| compound | space group | case | functional | remark | result |
|---|---|---|---|---|---|
| one Ir atom on a free-standing pristine ZrS₂ monolayer with the octahedral 1T structure | - | - | HSE06+rVV10 on r²SCAN+rVV10 geometries | the same calculation in r2SCAN+rVV10 missed its lab check | binding energy (at its deepest site, against the free atom, positive if bound) 5.13 eV |
| single Ir atom on freestanding 1H-phase MoS₂ monolayer with two S vacancies on opposite faces at nearest sites | - | - | rev-vdW-DF2 on r²SCAN+rVV10 geometries | the same calculation in r2SCAN+rVV10 missed its lab check | binding energy (at its deepest site, against the free atom, positive if bound) 5.59 eV; energy relative to the free atom (at the transition state for passing through) -3.76 eV; energy relative to an adatom on the pristine sheet (at its deepest site) -2.13 eV; energy relative to an adatom on the pristine sheet (at the transition state for passing through) -0.30 eV |
| single Na atom on freestanding 1H-TaS₂ monolayer with one S vacancy in the top S layer | - | - | RPBE on rev-vdW-DF2 geometries | the same calculation in r2SCAN+rVV10 missed its lab check; a site away from the opening is lower | binding energy (at its deepest site, against the free atom, positive if bound) 2.30 eV; energy relative to an adatom on the pristine sheet (at its deepest site) 0.40 eV |
| one V atom on free-standing monolayer 1H-MoS2 with a 21.8° tilt boundary of pentagons and heptagons, with S-S bonds | - | - | HSE06+rVV10 on r²SCAN+rVV10 geometries | the same calculation in r2SCAN+rVV10 missed its lab check | binding energy (at its deepest site, against the free atom, positive if bound) 6.56 eV; energy relative to the free atom (at the transition state for passing through) -4.55 eV; energy relative to an adatom on the pristine sheet (at its deepest site) -4.56 eV; energy relative to an adatom on the pristine sheet (at the transition state for passing through) -2.54 eV |
| Pt (single atom) / free-standing 1L h-BN with tetravacancy (1 N + 3 adjacent atoms missing) | - | - | r²SCAN+rVV10 | this method missed its lab check | binding energy (at its deepest site, against the free atom, positive if bound) 7.81 eV; energy relative to bulk Pt (at its deepest site) -1.70 eV; energy relative to an adatom on the pristine sheet (at its deepest site) -6.10 eV |
| one F atom on free-standing monolayer h-BN with a divacancy | - | - | HSE06-D3(BJ) on r²SCAN+rVV10 geometries | barely checked against measurements | binding energy (at its deepest site, against the free atom, positive if bound) 6.62 eV; energy relative to ½ F2 (at its deepest site) -5.86 eV; energy relative to an adatom on the pristine sheet (at its deepest site) -5.54 eV |
| Cu | Fm-3m | Si-P pair (Si on Cu's site and P on Cu's site), 108-site supercell, 3.70 Å apart, on lattice sites 3.57 Å apart, sharing 4 host neighbours | r2SCAN meta-GGA | this method missed its lab check on indium's pairs in Cu and Ag; may not be converged with the k-mesh | binding energy (positive if they attract) -0.014 eV |
| one Au atom on free-standing nanoporous graphene with a pore made by removing one carbon hexagon, its 6 rim atoms replaced by O | - | - | HSE06+rVV10 on r²SCAN+rVV10 geometries | the same calculation in r2SCAN+rVV10 missed its lab check | binding energy (at its deepest site, against the free atom, positive if bound) 0.37 eV; energy relative to an adatom on the pristine sheet (at its deepest site) -0.07 eV |
| one K atom on freestanding graphene with a single C vacancy surrounded by 3 substitutional N atoms in place of its rim atoms | - | - | rev-vdW-DF2 on r²SCAN+rVV10 geometries | the same calculation in r2SCAN+rVV10 missed its lab check | binding energy (at its deepest site, against the free atom, positive if bound) 3.25 eV; energy relative to the free atom (at the transition state for passing through) 4.88 eV; energy relative to an adatom on the pristine sheet (at its deepest site) -2.00 eV; energy relative to an adatom on the pristine sheet (at the transition state for passing through) 6.13 eV |
| 1T-TiS₂ monolayer, free-standing, with adjacent upper-face and lower-face S vacancies at minimum separation and one Ir atom | - | - | HSE06+rVV10 on r²SCAN+rVV10 geometries | the same calculation in r2SCAN+rVV10 missed its lab check; includes a lasting relaxation of the sheet; the empty opening is metastable | binding energy (at its deepest site, against the free atom, positive if bound) 6.13 eV; energy relative to the free atom (at the transition state for passing through) -4.89 eV; energy relative to an adatom on the pristine sheet (at its deepest site) -1.17 eV; energy relative to an adatom on the pristine sheet (at the transition state for passing through) 0.08 eV |
| single Al atom on freestanding graphene containing a C monovacancy at 2% biaxial tension | - | - | HSE06+rVV10 on r²SCAN+rVV10 geometries | the same calculation in r2SCAN+rVV10 missed its lab check | binding energy (at its deepest site, against the free atom, positive if bound) 6.56 eV; energy relative to the free atom (at the transition state for passing through) -6.12 eV; energy relative to an adatom on the pristine sheet (at its deepest site) -5.26 eV; energy relative to an adatom on the pristine sheet (at the transition state for passing through) -4.82 eV |
| one Ag atom on free-standing monolayer 1T-PtS2 with two S vacancies, one in each face and as close as they can be | - | - | r²SCAN+rVV10 | this method missed its lab check; the empty opening is metastable | binding energy (at its deepest site, against the free atom, positive if bound) 3.14 eV; energy relative to the free atom (at the transition state for passing through) -1.28 eV; energy relative to bulk Ag (at its deepest site) 0.03 eV; energy relative to bulk Ag (at the transition state for passing through) 1.88 eV; energy relative to an adatom on the pristine sheet (at its deepest site) -1.75 eV; energy relative to an adatom on the pristine sheet (at the transition state for passing through) 0.11 eV |
| single Sr adatom on free-standing pristine graphene | - | - | r²SCAN+rVV10 | this method missed its lab check; may not be converged | binding energy (at its deepest site, against the free atom, positive if bound) 1.25 eV; energy relative to the free atom (at the transition state for passing through) 12.00 eV; energy relative to bulk Sr (at its deepest site) 0.72 eV; energy relative to bulk Sr (at the transition state for passing through) 13.98 eV |
| Al | Fm-3m | Cu-S pair (Cu on Al's site and S off-centre on a vacant Al site), 108-site supercell, 3.11 Å apart, on lattice sites 2.82 Å apart, sharing no host neighbours, S beside 3 Al | RPBE on rescaled r²SCAN geometries | the same calculation in r2SCAN missed its lab check on indium's pairs in Cu and Ag; takes r2SCAN's k-mesh correction, which is too large for this functional; may include binding to the vacancy beside S; may not be converged with the k-mesh | binding energy (positive if they attract) 0.070 eV |
| one Mn atom on suspended single-layer 1H-MoSe₂ with a vacancy cluster of one Mo plus three nearest-neighbour Se atoms, cut from the top face | - | - | RPBE on r²SCAN+rVV10 geometries | the same calculation in r2SCAN+rVV10 missed its lab check | binding energy (at its deepest site, against the free atom, positive if bound) 3.71 eV; energy relative to an adatom on the pristine sheet (at its deepest site) -3.54 eV |
| one Cr atom on suspended single-layer 1H-MoS₂ containing one Mo vacancy | - | - | RPBE on r²SCAN+rVV10 geometries | the same calculation in r2SCAN+rVV10 missed its lab check | binding energy (at its deepest site, against the free atom, positive if bound) 9.77 eV; energy relative to an adatom on the pristine sheet (at its deepest site) -8.94 eV |
| Mo | Im-3m, no. 229 | interstitial H paired with Ti substituting for Mo, supercell with 108 lattice sites | RPBE on rescaled r²SCAN geometries | not checked against measurements | binding energy (of the most stable configuration found, positive if they attract) 0.212 eV |
| one Pd atom on free-standing monolayer InSe with one Se vacancy in the upper face | - | - | HSE06+rVV10 on r²SCAN+rVV10 geometries | the same calculation in r2SCAN+rVV10 missed its lab check | binding energy (at its deepest site, against the free atom, positive if bound) 4.79 eV; energy relative to the free atom (at the transition state for passing through) -2.54 eV |
| Mn (single atom) / free-standing 1L h-BN with tetravacancy (1 B + 3 adjacent atoms missing) | - | - | HSE06+rVV10 on r²SCAN+rVV10 geometries | the same calculation in r2SCAN+rVV10 missed its lab check | binding energy (at its deepest site, against the free atom, positive if bound) 0.79 eV; energy relative to an adatom on the pristine sheet (at its deepest site) -0.61 eV |
| single Ag atom on unsupported monolayer hexagonal BN with one B vacancy at 6% equibiaxial tensile strain | - | - | HSE06+rVV10 on r²SCAN+rVV10 geometries | the same calculation in r2SCAN+rVV10 missed its lab check | binding energy (at its deepest site, against the free atom, positive if bound) 3.94 eV; energy relative to the free atom (at the transition state for passing through) -3.32 eV; energy relative to an adatom on the pristine sheet (at its deepest site) -3.73 eV; energy relative to an adatom on the pristine sheet (at the transition state for passing through) -3.12 eV |
| lone ruthenium atom on a free-standing one-layer 1T-HfS₂ membrane with one missing S atom in the top face | - | - | rev-vdW-DF2 on r²SCAN+rVV10 geometries | the same calculation in r2SCAN+rVV10 missed its lab check; may not be converged | binding energy (at its deepest site, against the free atom, positive if bound) 5.85 eV; energy relative to the free atom (at the transition state for passing through) -3.93 eV; energy relative to an adatom on the pristine sheet (at its deepest site) -0.89 eV; energy relative to an adatom on the pristine sheet (at the transition state for passing through) 1.03 eV |
| Rh | Fm-3m, no. 225 | interstitial O paired with Al substituting for Rh, 108-site supercell, pair separation 4.18 Å, 1 common host neighbor, O coordinated by 4 Rh | PBEsol on rescaled r²SCAN geometries | not checked against measurements; the interaction reaches far, so further shells and periodic images may matter | binding energy (positive if they attract) 0.098 eV |
| one W atom on free-standing monolayer 1T-PtSe2 with two Se vacancies, one in each face and as close as they can be | - | - | r²SCAN+rVV10 | this method missed its lab check; a lower state that displaces an atom of the sheet isn't counted | binding energy (at its deepest site, against the free atom, positive if bound) 6.24 eV; energy relative to bulk W (at its deepest site) 2.12 eV |
| single Y atom on free-standing monolayer 1H-WS₂ with a V_WS6 vacancy complex (one W and its six S neighbours missing) | - | - | r²SCAN+rVV10 | this method missed its lab check; the empty opening is metastable | binding energy (at its deepest site, against the free atom, positive if bound) 8.33 eV; energy relative to the free atom (at the transition state for passing through) -7.69 eV; energy relative to bulk Y (at its deepest site) -3.99 eV; energy relative to bulk Y (at the transition state for passing through) -3.36 eV; energy relative to an adatom on the pristine sheet (at its deepest site) -6.35 eV; energy relative to an adatom on the pristine sheet (at the transition state for passing through) -5.71 eV |